Within r2SCAN ΔSCF on r2SCAN+rVV10 geometries, a surface Ru atom (bonded to H and 9 Ru; level with the adsorbate-free surface's top heavy atom; one of 6 alike) beside the adsorbed product of the step SiH3* → SiH2* + H* (earlier: SiH4 dissociates at its bond to H) on pristine Ru(0001) (coverage 0.99 × 10¹⁴ cm⁻²) (remark: its lab check passed, but had no case like this; the product may have lower forms) is found to have a core-level Ru 3d5/2 binding energy (from the Fermi level, calibrated to one measured line) of 279.70 eV, a core-level Ru 3d5/2 binding-energy shift (relative to the substrate's own line) of -0.30 eV, an initial-state part of the Ru 3d5/2 shift (relative to the substrate's own line) of -0.23 eV and a final-state (screening) part of the Ru 3d5/2 shift (relative to the substrate's own line) of -0.07 eV.
A surface Ru atom (bonded to 6 Al and 4 Ru, and to 2 Br of the adsorbate; 0.3 Å above the adsorbate-free surface's top heavy atom) beside reacted SiBr4 (split into BrSi (on Ru), 2 × Br (on Al and Ru) and Br (on Ru)) on clean RuAl(110) surface (coverage 1.00 × 10¹⁴ cm⁻²) was studied in PBEsol ΔSCF on r2SCAN+rVV10 geometries (remark: its lab check passed, but had no case like this; its calibration, in a metal, may not carry over; other products may be lower), where its core-level Ru 3d5/2 binding energy (from the Fermi level, calibrated to one measured line) equals 278.94 eV.